First-principles data

[DFT (PBEsol)] Zr5TiN6 (No. 12), Mn at infinite dilution: enthalpy of solution of Mn substituting for Ti = 0.56 eV, solution energy of Mn on the Ti site at saturation = 0.69 eV, ΔV per Mn-for-Ti substitution = 1.9 Å³